DFT results

| crystal | system | functional | remark | result |
|---|---|---|---|---|
| amorphous HfO2 surface with an OH density of 6.7 nm⁻² | tetrakis(dimethylamido)hafnium adsorbed on a full inhibitor layer of trichloro(propyl)silane (bound by Si(nPr)Cl3 + H* → SiC3H7Cl2* + HCl; 2.5 per nm²), 1.19 nm² cell, gas at 10 Pa | transition-state theory on r²SCAN+rVV10 | not checked against measurements; one patch of a glass that a learned potential made; with estimated vibrations | log10(θ) at adsorption-desorption equilibrium for the intact molecule, 250 °C, reactions ignored -7.4 |
| amorphous Ta2O5 surface with an OH density of 4.7 nm⁻² | MoCl5 adsorbed on a full inhibitor layer of (dimethylamino)trimethylsilane (bound by SiMe3(NMe2) + H* → SiC3H9* + C2H7N; 3.9 per nm²), less one molecule per cell,, 1.27 nm² cell, gas at 10 Pa | transition-state theory on optB88-vdW//r²SCAN+rVV10 | not checked against measurements; one patch of a glass that a learned potential made; the slab has a lower form; with estimated vibrations | log10(θ) at adsorption-desorption equilibrium for the intact molecule, 400 °C, reactions ignored -8.5 |
| amorphous Si3N4 surface with 4.3 NH2 nm⁻² and 4.3 NH nm⁻² | bis(ethylcyclopentadienyl)ruthenium adsorbed on a full inhibitor layer of pivalic acid (bound by tBuCOOH + NH2* → C5H9O2* + NH3; 3.4 per nm²), 1.16 nm² cell, gas at 10 Pa | transition-state theory on ωB97M-V//r²SCAN+rVV10 | not checked against measurements; one patch of a glass that a learned potential made; the slab has a lower form; with estimated vibrations | log10(θ) at adsorption-desorption equilibrium for the intact molecule, 250 °C, reactions ignored -8.1 |
| monoclinic ZrO2(-111), hydroxylated (4.5 bridging OH per nm²) | bis(ethylcyclopentadienyl)ruthenium adsorbed on a full inhibitor layer of butylphosphonic acid (bound by BuPO3H2 + OH* → PC4H10O3* + H2O; 4.5 per nm²), 1.33 nm² cell, gas at 10 Pa | transition-state theory on HSE06-D3(BJ)//r²SCAN+rVV10 | not checked against measurements; the reference layer relaxed to a lower form; with estimated vibrations | log10(θ) at adsorption-desorption equilibrium for the intact molecule, 250 °C, reactions ignored -7.6 |
| clean (111) facet of Cu | MoO2Cl2 adsorbed on a full inhibitor layer of butylphosphonic acid (bound by BuPO3H2 → PC4H10O3* + ½ H2; 5.4 per nm²), 1.48 nm² cell, gas at 10 Pa | transition-state theory on rev-vdW-DF2//r²SCAN+rVV10 | not checked against measurements; with estimated vibrations | log10(θ) at adsorption-desorption equilibrium for the intact molecule, 400 °C, reactions ignored -11.1 |
| methylated amorphous SiO2 (a model of SiOCH), with 2.8 Si-CH3 and 1.4 OH per nm² | bis(ethylcyclopentadienyl)ruthenium adsorbed on a full inhibitor layer of butyltrihydroxysilane (bound by Si(nBu)(OH)3 → SiC4H11O3* + H*; 2.8 per nm²), 1.45 nm² cell, gas at 10 Pa | transition-state theory on HSE06-D3(BJ)//r²SCAN+rVV10 | not checked against measurements; one patch of a glass that a learned potential made; the slab may have a lower form; with estimated vibrations | log10(θ) at adsorption-desorption equilibrium for the intact molecule, 250 °C, reactions ignored -7.3 |
| clean (110) facet of W | Mo(CO)6 adsorbed on a full inhibitor layer of aniline (bound by aniline → C6H6N* + ½ H2; 2.0 per nm²), 1.48 nm² cell, gas at 10 Pa | transition-state theory on r²SCAN+rVV10 | not checked against measurements; with estimated vibrations | log10(θ) at adsorption-desorption equilibrium for the intact molecule, 250 °C, reactions ignored -9.2 |
| amorphous Al2O3 surface with an OH density of 7.2 nm⁻² | Mo(CO)6 adsorbed on a full inhibitor layer of butyltrihydroxysilane (bound by Si(nBu)(OH)3 + OH* → SiC4H11O3* + H2O; 3.6 per nm²), less one molecule per cell,, 1.11 nm² cell, gas at 10 Pa | transition-state theory on HSE06-D3(BJ)//r²SCAN+rVV10 | not checked against measurements; one patch of a glass that a learned potential made; the reference layer relaxed to a lower form; the slab has a lower form; with estimated vibrations | log10(θ) at adsorption-desorption equilibrium for the intact molecule, 250 °C, reactions ignored -5.9 |
| clean (110) facet of Mo | acetic acid adsorbed, 1.12 nm² cell, gas at 10 Pa | transition-state theory on rev-vdW-DF2//r²SCAN+rVV10 | this method missed its lab check on desorption; the adsorbed molecule has a nearly broken bond | log10(θ) at adsorption-desorption equilibrium for the intact molecule, 250 °C, reactions ignored 0.0 |
| clean (0001) facet of Ru | HfCl4 adsorbed on a full inhibitor layer of diethyl sulfide (bound by Et2S → C2H5S* + C2H5*; 2.5 per nm²), less one molecule per cell,, 1.57 nm² cell, gas at 10 Pa | transition-state theory on rev-vdW-DF2//r²SCAN+rVV10 | not checked against measurements; with estimated vibrations | log10(θ) at adsorption-desorption equilibrium for the intact molecule, 250 °C, reactions ignored 0.0 |
| OH-terminated a-WO3 (4.1 OH/nm²) as a model for tungsten native oxide | tricarbonyl(trimethylenemethane)ruthenium adsorbed on a full inhibitor layer of trimethoxy(propyl)silane (bound by Si(nPr)(OMe)3 + H* → SiC5H13O2* + CH4O; 2.0 per nm²), 1.46 nm² cell, gas at 10 Pa | transition-state theory on optB88-vdW//r²SCAN+rVV10 | not checked against measurements; one patch of a glass that a learned potential made; with estimated vibrations | log10(θ) at adsorption-desorption equilibrium for the intact molecule, 250 °C, reactions ignored -7.4 |
| bare TiN(100) | RuO4 adsorbed on a full inhibitor layer of pyridine (bound by pyridine → C5H4N* + ½ H2; 4.5 per nm²), 1.78 nm² cell, gas at 10 Pa | transition-state theory on optB88-vdW//r²SCAN+rVV10 | not checked against measurements; its electronic state is in doubt; the adsorbed precursor is ionized, so this holds only at about one per cell; with estimated vibrations | log10(θ) at adsorption-desorption equilibrium for the intact molecule, 250 °C, reactions ignored 0.0 |
| amorphous TiO2 surface with an OH density of 4.1 nm⁻² | tetrakis(tert-butoxo)hafnium adsorbed, 1.46 nm² cell, gas at 10 Pa | transition-state theory on HSE06-D3(BJ)//r²SCAN+rVV10 | not checked against measurements; crowded by its periodic images; one patch of a glass that a learned potential made | log10(θ) at adsorption-desorption equilibrium for the intact molecule, 250 °C, reactions ignored 0.0 |
| clean (0001) facet of Co | bis(cyclopentadienyl)cobalt adsorbed on a full inhibitor layer of bis(dimethylamino)dimethylsilane (bound by SiMe2(NMe2)2 → SiC6H17N2* + ½ H2; 0.7 per nm²), 1.47 nm² cell, gas at 10 Pa | transition-state theory on r²SCAN+rVV10 | not checked against measurements; with estimated vibrations | log10(θ) at adsorption-desorption equilibrium for the intact molecule, 250 °C, reactions ignored -3.5 |
| Cu2O(100) with a bridging OH density of 5.6 nm⁻², as a model of the native oxide on Cu | dicarbonyl(methylcyclopentadienyl)(nitrosyl)molybdenum adsorbed, 1.43 nm² cell, gas at 10 Pa | transition-state theory on HSE06-D3(BJ)//r²SCAN+rVV10 | not checked against measurements | log10(θ) at adsorption-desorption equilibrium for the intact molecule, 250 °C, reactions ignored -5.0 |